DFT results

LC-ωPBE-D3(BJ)/SMD//B3LYP-D4 predicts that neutral Ta–O bond hydrolysis in TaO(OH)₂–OTaO(OH)₂ (Ta₂O₅ cluster model) in water (model with 3 extra explicit waters, bond hydrolysis in pure water) (remark: this method missed its lab check; the change with temperature is unreliable; the metal has fewer neighbors than in many solids, so may react far more easily than its film; the metal may hold too few waters; ωB97M-V's barriers on metals are below measured ones; forms with a further bridge, which can be much lower, were left out) has a log10 of the Eyring rate constant per bond (s⁻¹) in pure water at 80 °C of 3.5 and a log10 of the Eyring rate constant per bond (s⁻¹) in pure water at 160 °C of 5.3.
optB88-vdW//r2SCAN+rVV10 gives the reaction O-H* + Ru(EtCp)2 → O-Ru(EtCp)* + EtCpH (Ru(EtCp)2 = bis(ethylcyclopentadienyl)ruthenium) at a full inhibitor layer of acetylacetone (enol) (bound by Hacac + OH* → C5H7O2* + H2O; 2.8 per nm²) on OH-terminated wz-CoO(0001), 5.7 bridge-bonded OH per nm², a model for cobalt's native oxide (supercell area of 1.40 nm²) (remark: not checked against measurements; a higher saddle may lie on the way; an unconfirmed saddle; other bonds change too; this method nearly closes the oxide's gap) an apparent activation energy relative to the separated reactants of 2.92 eV, an activation energy Ea referenced to the adsorbed state of 3.93 eV and an increase in TS energy caused by the inhibitor, relative to the uninhibited surface, each at its best site of 2.29 eV.
PBEsol + a Boltzmann-Landauer line model gives a polycrystalline aluminum line, fcc, with a 1 nm non-conducting liner (trench twice as deep as wide, 295 K, diffuse walls, grain length a third of the conductor's width) (remark: not checked against measurements; some of the line model's inputs missed their lab checks) a R/L at 12 nm trench width of 697 Ω/μm.
rev-vdW-DF2//r2SCAN+rVV10 gives the reaction Ru(acac)2(CO)2 → Ru(acac)2(CO)* + CO (Ru(acac)2(CO)2 = bis(acetylacetonato)dicarbonylruthenium) at a full inhibitor layer of (dimethylamino)trimethylsilane (bound by SiMe3(NMe2) + H* → SiC3H9* + C2H7N; 2.8 per nm²) on a-SiO₂ (4.1 OH/nm²) (supercell area of 1.45 nm²) (remark: not checked against measurements; one patch of a glass that a learned potential made; the separated products may be too high; the slab has a lower form) a ΔE_rxn (separated reactants → separated products) of 2.48 eV.